| compound | theory | remark | log10 of the compensating charge per cm³ |
|---|---|---|---|
| phosphorus-doped WS₂ with a dopant concentration of 10^17 cm⁻³, grown at 900 °C and anion share 0 | Our DFT code (r2SCAN) | an upper limit | 12 |
| Ge:B ([B] = 10^18.5 cm⁻³) grown at 700 °C | VASP (PBEsol with hybrid band edges) | an upper limit | 12 |
| GeO2, doped with 10^16 cm⁻³ Al, grown at 950 °C with anion share 1 | Our DFT code (r2SCAN) | an upper limit | 12 |
| annealed B-doped Si (B content 10^19.1 cm⁻³, growth temperature 1000 °C, hydrogen pressure during growth 10^−2.5 bar, annealing temperature 400 °C) | VASP (PBEsol with hybrid band edges) | an upper limit | 12 |
| zinc-doped InSe with a dopant concentration of 10^16.2 cm⁻³, grown at 370 °C and anion share 1 | Our DFT code (r2SCAN) | an upper limit | 12 |
| CuGaO2, doped with 10^18 cm⁻³ Mg, grown at 570 °C with anion share 1 and copper share 1 | VASP (PBEsol with hybrid band edges) | - | 18.7 |
| sodium-doped SnS with a dopant concentration of 10^19.4 cm⁻³, annealed at 350 °C after growth at 380 °C, an anion share of 1 and a hydrogen partial pressure of 10^−4 bar | VASP (PBEsol) | hydrogen from H2 or its compound with the anion, whichever gives it the lower chemical potential; an upper limit | 12 |
| ZnTe, doped with 10^17 cm⁻³ P, grown at 600 °C with anion share 0.9 | VASP (PBEsol) | an upper limit | 12 |